Computed values

r²SCAN gives AlB2-type BaGa2 [P6/mmm] a net spin moment of 0.0 μB/atom. PBEsol predicts that Li2Pd2H3 [P4/mmm] has a ΔE$_{f}$ of -0.4 eV/atom. perturbation theory (r2SCAN) gives LiHf2Co2CuSn2 [R3m] (temperature: 300, bands: hse06, carriers: holes, doping: 19) an ion-clamped dielectric constant passed to AMSET of 25.1. phonons at Γ and the response to a field (r2SCAN+rVV10) gives SnGeS2 [Cmcm] an effective PO phonon energy ħω_PO of 19 meV. PBEsol predicts that KCaAg8Au2 [Pmmm] has a net spin moment of 0.0 μB/atom. Boltzmann equation in PET-MAD, on a structure that the potential relaxed and DFT didn't gives LiMgTa$_{2}$O$_{4}$F [No. 188] (temperature: 300) an average lattice thermal conductivity at 300 K from the Boltzmann transport equation with a machine-learned potential of 13.88 W/m-K, a lattice thermal conductivity along the most conductive direction at 300 K from the Boltzmann transport equation with a machine-learned potential of 18.79 W/m-K, a LTC in the most thermally resistive direction at 300 K from the phonon Boltzmann equation with MLIP force constants of 4.04 W/m-K, a ratio of κ$_{L}$ along the most conductive direction to that along the least conductive at 300 K (Boltzmann transport, ML interatomic potential) of 4.65, a mean phonon thermal conductivity κ$_{ph}$ at 300 K for isotopically pure material (Boltzmann transport, machine-learned force field) of 14.00 W/m-K and a mode-averaged relative phonon linewidth ⟨Γ/ω⟩ (MLFF + BTE, 300 K) of 1.57 %. r²SCAN predicts that In$_{6}$S$_{7}$ (indium sulfide) [No. 11] has a ΔE$_{f}$ of -0.7 eV/atom. r²SCAN gives Pt$_{2}$InSbSe$_{2}$ [No. 4] a net spin moment of 0.0 μB/atom. r²SCAN predicts that NbCaN2 [R-3m] has a ΔE$_{f}$ of -1.4 eV/atom. r2SCAN0, of the electrons alone, at long wavelengths gives Cs$_{2}$Hf$_{3}$O$_{6}$(O$_{2}$) [No. 11] a linear birefringence of 0.087 and a refractive index of 1.717. r²SCAN gives Mg2Mn3Mo5N10 [R3m] a volume of 10 A^3/atom. r2SCAN+rVV10 gives SmInN$_{2}$ (samarium indium nitride) [No. 166] (remark: 4f moments left out) a net spin moment of 0.0 μB/atom.